{"compound": "Si(100)-(2×1):Cl with one Cl per dimer Si atom", "system": "one impact of a neutral 15 eV Ar atom, incident along the normal, aimed at a point 0.1 Å from the highest atom, which is Cl, on a line that passes 0.10 Å from Cl 1.9 Å above the top and 0.67 Å from Si at the top, slab at 0 K, depths below the host's highest atom, negative above it", "method": "r2SCAN molecular dynamics", "remark": "one trajectory, not a mean", "kinetic energy of the slab (at 103.6 fs) [eV]": 4.65, "kinetic energy of the slab (at 145.6 fs) [eV]": 4.26, "kinetic energy of the slab (at 187.6 fs) [eV]": 5.80, "kinetic energy of the slab (at 355.6 fs) [eV]": 6.46}
{"compound": "amorphous oxide with a metal composition of In:Ga:Zn = 1:3:6", "system": "Zn atom (with a share of the trapped electrons; neighbours O at 2.00, 2.11 and 2.21 Å; nearest metal Zn at 2.50 Å; 1.53 Å from the defect) at an O vacancy (charge 0; the missing O was bonded to 1 Ga and 3 Zn; nearest metals Zn at 1.5 Å, Zn at 1.6 Å, Zn at 1.9 Å, Ga at 2.6 Å and Zn at 3.1 Å)", "method": "LAK ΔSCF on r2SCAN geometries", "remark": "not checked against measurements; a learned potential made the glass; includes a lasting rearrangement of the glass", "core-level Zn 2p binding-energy shift (relative to its element's mean in the defect-free film) [eV]": 0.30}
{"compound": "gas-phase dissociative ionization e⁻ + Hdmap → CH3CH(CH2)OH + NMe2⁺ + 2 e⁻", "system": "parent molecule: 1-dimethylamino-2-propanol", "method": "B2GP-PLYP-D3(BJ)//ωB97X-D3(BJ)", "remark": "this method's mean absolute error is over its lab check's limit; a ground state's spin is unsure; the ion is taken intact, though it has a lower isomer", "thermochemical threshold energy at 0 K [eV]": 12.17}
{"compound": "cation–anion codoped Pca2₁ ZrO2 (Al on 3.12% of cation sites, F on 1.56% of anion sites)", "system": "zero external stress, one special quasi-random Zr31AlO63F cell, domain-wall-free switching with interchange of the spacer and polar layers", "method": "PBEsol", "remark": "not checked against measurements; another path to the same state is lower", "switching barrier [meV per formula unit]": 93.8}
{"compound": "amorphous In-Ga-Zn oxide (In:Ga:Zn = 2:1:1)", "system": "O atom (bonded to 2 In and 1 Ga at 1.81 to 2.17 Å), defect-free, quenched sample 3", "method": "r2SCAN with semicore states", "remark": "such values missed their lab check; a learned potential made the glass", "quadrupole coupling C_Q of ¹⁷O [MHz]": 4.91}
{"compound": "clean (111) facet of Cu", "system": "reaction C4H10O3P* + H2O → BuPO3H2 + OH* at a full inhibitor layer of butylphosphonic acid (bound by BuPO3H2 → PC4H10O3* + ½ H2; 5.4 per nm²), 1.48 nm² surface unit cell, gas-phase pressure of 10 Pa", "method": "transition-state theory on rev-vdW-DF2//r2SCAN+rVV10", "remark": "r2SCAN+rVV10 missed its lab check on layers' densities and losses; includes a rearrangement of the surface; other bonds change too", "Arrhenius activation energy of the reaction from the adsorbed state (250 °C) [eV]": 0.60, "log10 of the rate constant of the reaction from the adsorbed state in s⁻¹ (250 °C)": 7.8}
{"compound": "monoclinic hafnium dioxide", "space_group": "P21/c", "system": "tellurium-for-oxygen substitution (Te_O), minimum-energy configuration at every charge state", "method": "r2SCAN", "remark": "the supercell may bias an open shell's anisotropy; not checked against measurements", "lowest principal value of the elastic dipole (positive if it expands the crystal) (charge -1, Fermi level at the valence band top) [eV]": 10.6, "middle principal value of the elastic dipole (positive if it expands the crystal) (charge -1, Fermi level at the valence band top) [eV]": 21.2, "highest principal value of the elastic dipole (positive if it expands the crystal) (charge -1, Fermi level at the valence band top) [eV]": 40.2}
{"compound": "c-boron nitride", "system": "magnesium-for-boron substitution (Mg_B)", "method": "DD-RSH-CAM", "distance from the Mg atom to its nearest neighbour, N (charge +1) [Å]": 1.83, "displacement of the Mg atom from the lattice site (charge +1) [Å]": 0.04, "distance from the Mg atom to its nearest neighbour, N (charge 0) [Å]": 1.81, "displacement of the Mg atom from the lattice site (charge 0) [Å]": 0.02, "distance from the Mg atom to its nearest neighbour, N (charge -1) [Å]": 1.81, "displacement of the Mg atom from the lattice site (charge -1) [Å]": 0.00}
{"compound": "amorphous InGaZnO4 (cooled at 3 K/ps)", "system": "Ga atom (bonded to 4 O; 2.97 Å from the defect) at an O vacancy (charge 0; the missing O was bonded to 2 In and 1 Zn; nearest metals In at 1.8 Å, In at 1.9 Å, Zn at 2.0 Å, Ga at 3.0 Å and Zn at 3.4 Å)", "method": "HSE06 on r2SCAN geometries", "remark": "such values missed their lab check; a learned potential made the glass", "quadrupole coupling C_Q of ⁷¹Ga [MHz]": -17.8}
{"compound": "TiBr4 adsorbed on a β-Si3N4(0001) surface terminated with 6.0 NH2 nm⁻² and 6.0 NH nm⁻²", "system": "molecular adsorbate, areal density 0.67 nm⁻²", "method": "r2SCAN+rVV10", "deformation energy of the surface [eV]": 0.70, "deformation energy of the adsorbate [eV]": 1.74, "interaction energy of the deformed adsorbate and surface [eV]": -3.32, "nonlocal dispersion term of the adsorption energy [eV]": -0.48, "zero-point energy change on adsorption [eV]": 0.01, "highest harmonic wavenumber of the adsorbate [cm-1]": 356}
{"compound": "the reaction H2* → 2 H* on Si-terminated C54-TiSi2(111)", "method": "harmonic transition-state theory on rev-vdW-DF2", "remark": "this method missed its lab check on barriers; DFT didn't follow the whole path", "log10 of the forward rate constant in s⁻¹ (200 °C)": 7.7, "log10 of the forward rate constant in s⁻¹ (300 °C)": 7.9, "log10 of the forward rate constant in s⁻¹ (400 °C)": 8.1, "log10 of the backward rate constant in s⁻¹ (300 °C, per site at unit coverages)": 7.5, "log10 of the reaction probability per collision from the gas (300 °C)": -3.3}
{"compound": "Al3Ru2", "space_group": "I4/mmm", "system": "0.2 atomic percent excess aluminum", "method": "r2SCAN + transition-state theory with r2SCAN vibrations", "remark": "this method missed its lab check on diffusion in compounds; uses lower magnetic states in which it wasn't relaxed; a lower path may exist", "Arrhenius activation energy at 300 °C of the net-transport (not tracer) diffusivity of Al (in the basal plane) [eV]": 3.20, "log10 of the net-transport (not tracer) diffusivity of Al in cm²/s at 100 °C (in the basal plane)": -49.1, "log10 of the net-transport (not tracer) diffusivity of Al in cm²/s at 300 °C (in the basal plane)": -34.1, "log10 of the net-transport (not tracer) diffusivity of Al in cm²/s at 400 °C (in the basal plane)": -29.8, "prefactor of the net-transport (not tracer) diffusivity of Al (in the basal plane) [cm²/s]": 1e-06, "activation volume of the net-transport (not tracer) diffusivity of Al (in the basal plane) [atomic volumes]": 0.72}
{"compound": "amorphous SiO2 with 4.1 OH per nm²", "system": "bis(cyclopentadienyl)ruthenium adsorbed on a full inhibitor layer of trimethoxy(propyl)silane (bound by Si(nPr)(OMe)3 + H* → SiC5H13O2* + CH4O; 2.8 per nm²), less one molecule per cell,, 1.45 nm² cell", "method": "transition-state theory on optB88-vdW//r2SCAN+rVV10", "remark": "not checked against measurements; one patch of a glass that a learned potential made; the slab has a lower form; with estimated vibrations", "Arrhenius activation energy of molecular desorption (250 °C) [eV]": 0.85, "log10 of the rate constant of molecular desorption in s⁻¹ (150 °C)": 6.1, "log10 of the rate constant of molecular desorption in s⁻¹ (250 °C)": 8.1, "log10 of the rate constant of molecular desorption in s⁻¹ (350 °C)": 9.4}
{"compound": "amorphous In-Ga-Zn oxide (In:Ga:Zn = 1:1:4)", "system": "O atom (bonded to 1 In, 1 Ga and 1 Zn at 1.87 to 2.10 Å), defect-free, quenched sample 1", "method": "r2SCAN with semicore states", "remark": "such values missed their lab check; a learned potential made the glass", "quadrupole coupling C_Q of ¹⁷O [MHz]": 5.41}
{"compound": "surface reaction TaNF(ads) → TaF(ads) + N(ads) on ε-TaN(10-11) with N termination", "method": "optB88-vdW//rev-vdW-DF2", "remark": "the same calculation in rev-vdW-DF2 missed its lab check; the saddle has no imaginary mode on a rigid slab", "activation barrier from the adsorbed reactant [eV]": 1.31}
{"compound": "Ge–Ge bond rupture on H₂O attack in aqueous medium (germanium represented by the cluster Ge(GeH3)3–GeH3)", "system": "microsolvated by 3 additional waters, in pure water, direct adduct-free channel", "method": "B3LYP-D4/C-PCM", "remark": "this method missed its lab check; rough, as its top isn't a saddle; ωB97M-V's barriers for Ge and SiGe are far above those from measured etch rates", "Gibbs energy rise at 25 °C (between the two points that set ωB97M-V's barrier) [kJ/mol]": 190.2}
{"compound": "CHCHCHCCCHO* + O* -> CCHCHCCCHO* + OH* on Rh (211)", "method": "harmonic transition-state theory on RPBE//rev-vdW-DF2", "log10 of the forward rate constant in s⁻¹ (200 °C, per site at unit coverages)": -1.7, "log10 of the forward rate constant in s⁻¹ (300 °C, per site at unit coverages)": 0.8, "log10 of the forward rate constant in s⁻¹ (400 °C, per site at unit coverages)": 2.6, "log10 of the backward rate constant in s⁻¹ (300 °C, per site at unit coverages)": -3.7}
{"compound": "loss of F⁻ from SeO2F on gas-phase electron attachment to leave neutral SeO2", "method": "CCSD(T)//ωB97X-D3(BJ)", "remark": "not checked against measurements", "thermochemical threshold energy at 0 K [eV]": -1.66}
{"compound": "the gas-phase dissociation SiCl(NMe2)2⁺ → Si(NMe2)2⁺ + Cl", "method": "ωB97M-V//ωB97X-D3(BJ)", "remark": "not checked against measurements", "dissociation energy at 0 K [eV]": 4.69}
{"compound": "isolated neutral H–Re atom pair", "system": "lowest electronic state found, relative to the separated-atom limit", "method": "scalar-relativistic CCSD(T)", "remark": "not checked against measurements; lacks spin-orbit coupling, which matters here", "interaction energy (0.45 Å apart) [eV]": 178.1, "interaction energy (0.5 Å apart) [eV]": 130.9, "interaction energy (0.6 Å apart) [eV]": 73.02, "interaction energy (0.7 Å apart) [eV]": 42.04, "interaction energy (0.8 Å apart) [eV]": 24.48, "interaction energy (0.9 Å apart) [eV]": 14.00}
{"compound": "O vacancy near the interface of SiO2 on a Si0.75Ge0.25(001) layer strained to the Si lattice", "system": "0.9 Å into the Si0.75Ge0.25 from interface 1, total charge +1, reaction: Si-H-Si → Si-Si + H on a nearby anion", "method": "r2SCAN + transition-state theory with a kT/h prefactor", "remark": "one path at one site in one model; not checked against measurements", "log10 of the zero-point-corrected forward rate per second (at 125 °C)": -9.2, "log10 of the zero-point-corrected forward rate per second (at 400 °C)": 0.1, "log10 of the zero-point-corrected reverse rate per second (at 125 °C)": 3.5, "log10 of the zero-point-corrected reverse rate per second (at 400 °C)": 7.6}
{"compound": "HCN* → CH* + N* on Ru(0001) precovered with 9.8 × 10¹⁴ CH cm⁻²", "system": "slab area 1.02 × 10⁻¹⁴ cm² per cell", "method": "r2SCAN+rVV10//rev-vdW-DF2", "remark": "not checked against measurements", "reaction energy (each species adsorbed separately) [eV]": -0.68}
{"compound": "a-SiC:H with 42 at.% H (modeled as Si40C44H60)", "system": "reaction Si-Si + HF → Si-F + H-Si of one molecule with one Si-Si bond, one typical site, d(Si–Si) = 2.4 Å, attacked Si coordination 1 H + 1 C + 2 Si, leaving Si coordination 3 C + 1 Si, angles to the bond at the leaving atom 89°, 111°, 119°", "method": "r2SCAN on r2SCAN+rVV10 geometries", "remark": "the same calculation in r2SCAN+rVV10 missed its lab check on reaction energies; the glass is a bond-switching model", "reaction energy (from the free gas and the empty glass, negative if favourable) [eV]": -0.25}
{"compound": "isolated neutral V–Br atom pair", "system": "in the lowest electronic state located", "method": "scalar-relativistic r2SCAN", "energy of the next electron configuration found above the lowest (1.1 Å apart) [eV]": 0.58, "energy of the next electron configuration found above the lowest (1.2 Å apart) [eV]": 0.12, "energy of the next electron configuration found above the lowest (1.3 Å apart) [eV]": 0.34, "energy of the next electron configuration found above the lowest (1.4 Å apart) [eV]": 0.21, "energy of the next electron configuration found above the lowest (1.5 Å apart) [eV]": 0.01, "energy of the next electron configuration found above the lowest (1.6 Å apart) [eV]": 0.27}
{"compound": "an isolated pair of neutral H and Ag atoms", "system": "lowest electronic state found, head-on collision, by centre-of-mass energy", "method": "scalar-relativistic r2SCAN", "remark": "not checked against measurements", "distance of closest approach (at 1 eV) [Å]": 1.114, "distance of closest approach (at 3 eV) [Å]": 1.036, "distance of closest approach (at 10 eV) [Å]": 0.885, "distance of closest approach (at 30 eV) [Å]": 0.705, "distance of closest approach (at 100 eV) [Å]": 0.508, "distance of closest approach (at 300 eV) [Å]": 0.3465}
{"compound": "gas-phase dissociation SiH(NsBu2) → Si(NsBu2) + H", "method": "ωB97M-V//ωB97X-D3(BJ)", "remark": "not checked against measurements", "bond dissociation energy at 0 K [eV]": 3.30}
{"compound": "reaction Zn(OH)(g) + e⁻ → Zn⁺(g) + OH⁻(g) + e⁻", "method": "ωB97M-V//ωB97X-D3(BJ)", "remark": "not checked against measurements", "thermochemical threshold energy at 0 K [eV]": 9.47}
{"compound": "amorphous oxide with a metal composition of In:Ga:Zn = 4:2:3", "system": "O atom (bonded to 1 In, 2 Ga and 1 Zn; 3.48 Å from the defect) at an O vacancy (charge 0; the missing O was bonded to 3 In; nearest metals In at 1.6 Å, In at 2.0 Å, In at 2.2 Å, Ga at 3.0 Å and Zn at 3.2 Å)", "method": "r2SCAN", "remark": "not checked against measurements; a learned potential made the glass; with the core hole its sign may differ", "initial-state O 1s binding-energy shift (relative to its element's mean in the defect-free film) [eV]": 0.75, "initial-state O 1s binding-energy shift (relative to the same atom without the defect) [eV]": 0.05}
{"compound": "reaction of adsorbed SiBr with adsorbed H to give adsorbed HBr and adsorbed Si on the Si-terminated (10-12) surface of TaSi2", "method": "optB88-vdW//rev-vdW-DF2", "remark": "the same calculation in rev-vdW-DF2 missed its lab check; the surface itself rearranges; an earlier saddle may be higher", "activation barrier from the separately adsorbed reactants [eV]": 1.74}
{"compound": "surface reaction SiHOC(CH3)(CHC(CH3)(O))(ads) → acac(ads) + SiH(ads) on MnP-type RhSi(011) with Si termination (lattice parameters b < a < c)", "system": "acac: acetylacetonate", "method": "RPBE//rev-vdW-DF2", "remark": "not checked against measurements", "reaction energy (each species adsorbed separately) [eV]": 1.03}
{"compound": "gas-phase dissociation Ga(EtCp)Me2 → GaMe2 + EtCp", "method": "ωB97M-V//ωB97X-D3(BJ)", "remark": "not checked against measurements", "bond dissociation energy at 0 K [eV]": 2.88}
{"compound": "bare Al(111)", "system": "C atom (in CO; bonded to O, and to Al of the surface) of the adsorbed product of the step Ru(dmbd)(CO)3 → Ru(dmbd)(CO)2* + CO* (dmbd = 2,3-dimethylbutadiene), coverage 0.91 per nm²", "method": "r2SCAN+rVV10", "remark": "the product may have lower forms", "bond length C-O [Å]": 1.15, "bond length C-Al (to the surface) [Å]": 2.00, "height above the adsorbate-free surface's top heavy atom [Å]": 2.0}